DFT results

We ran optB88-vdW on orthorhombic ordered Ta$_{0.75}$Nb$_{0.25}$S$_2$ (Pmm2) (biaxially strained by +1% in the (010) plane, cell otherwise fixed) (remark: doubtful) and found that its density of states within about 0.4 eV of the Fermi level is 0.637 states/eV per atom.
When cubic nickel oxide is calculated with rVV10 (remark: not the ground state; doubtful), the density of states within about 0.4 eV of the Fermi level is 0.478 states/eV per atom.
We ran DFT-LDA on Ge4S5Se3 (P3m1) and found that its density of states within about 0.4 eV of the Fermi level is 0.204 states/eV per atom.
We ran PBEsol+D3(BJ) on tetragonal LiAg$_2$Al (P4/mmm) (P4/mmm configuration, 67% heteroatomic pairs) (remark: doubtful) and found that its density of states within about 0.4 eV of the Fermi level is 0.238 states/eV per atom.
When HfZrAs4 (Pmn21) (-3% biaxial strain in the (100) plane) is calculated with DFT-LDA, the density of states within about 0.4 eV of the Fermi level is 0.178 states/eV per atom, the energy relative to the unstrained cell is 26.68 meV/atom and the mean in-plane stress, positive in tension is -7.889 GPa.
We ran GGA-PBEsol on trigonal Ga$_3$N$_2$P (P3m1) and found that its density of states within about 0.4 eV of the Fermi level is 0.054 states/eV per atom.
We ran r²SCAN on monoclinic HfZrN (Pm) and found that its density of states within about 0.4 eV of the Fermi level is 0.412 states/eV per atom.
We ran GGA-PBE on rhombohedral Li$_3$Ni$_3$TeO$_8$ (R-3m) ((0001)-plane biaxial strain: -2.4%) and found that its density of states within about 0.4 eV of the Fermi level is 0.225 states/eV per atom, its spin polarisation near the Fermi level is 88.02 % and its largest spin moment on one atom is 1.314 μB.
When half-Heusler MnPdSb (treated as non-magnetic) is calculated with GGA-PBE (remark: doubtful), the density of states within about 0.4 eV of the Fermi level is 2.481 states/eV per atom.
We ran GGA-PBEsol on trigonal Pb$_3$Si$_5$C$_4$Ge$_4$ (P3m1) (under 5 GPa pressure) and found that its density of states within about 0.4 eV of the Fermi level is 0.194 states/eV per atom.
When monoclinic ZrTi$_3$Ge$_4$Si$_4$ (C2) (-0.5% [001] uniaxial strain) is calculated with GGA-PBEsol, the density of states within about 0.4 eV of the Fermi level is 0.355 states/eV per atom, the energy relative to the unstrained cell is 0.402 meV/atom and the uniaxial stress, positive in tension is -1.663 GPa.
We ran DFT-LDA on Y3ScGa2N6 (Pmmm) (on the lattice of Y3ScIn2N6) and found that its density of states within about 0.4 eV of the Fermi level is 0.140 states/eV per atom.
We ran GGA-PBEsol on hexagonal TaMo$_2$N$_3$ (P-6m2) (+1% [0001] uniaxial strain) and found that its density of states within about 0.4 eV of the Fermi level is 0.405 states/eV per atom, its energy relative to the unstrained cell is 2.288 meV/atom and its uniaxial stress, positive in tension is 6.926 GPa.
When Hf3CN2 (P2/m) (+3% biaxial strain in the (100) plane) is calculated with PBE+SOC, the density of states within about 0.4 eV of the Fermi level is 0.267 states/eV per atom.
When LiAuSb (P-43m) is calculated with r²SCAN, the density of states within about 0.4 eV of the Fermi level is 0.429 states/eV per atom and the energy relative to the F-43m order is 94.90 meV/atom.
We ran DFT-LDA on monoclinic HfNbV$_2$O$_8$ (P2/m) ((001)-plane biaxial strain: +4.5%) and found that its density of states within about 0.4 eV of the Fermi level is 0.554 states/eV per atom, its spin polarisation near the Fermi level is 87.28 %, its largest spin moment on one atom is 1.353 μB, its energy relative to the unstrained cell is 36.48 meV/atom and its mean in-plane stress, positive in tension is 13.02 GPa.